We ran DFT-r2SCAN on SrCu4P3 [P4/mmm] and found that its mean atomic volume is 15.3 Å³ per atom.